{"formula": "Ag3Ni2", "sg": "R-3m", "case": "fixed Pt2Ag3 cell", "xc": "r²SCAN", "total magnetic moment per atom [μ_B/atom]": 0.34}
{"formula": "Ge2As2O", "sg": "Cmc21", "xc": "GGA-PBEsol", "lowest Γ-point phonon frequency excluding acoustic modes (imaginary reported as negative) [cm-1]": 56.30}
{"formula": "B3N2P", "sg": "Imm2", "xc": "WC", "calculated minimum direct band gap [eV]": 0.689}
{"formula": "BiTe2", "sg": "P-1", "xc": "SCAN+rVV10", "formation energy [eV atom⁻¹]": -0.07}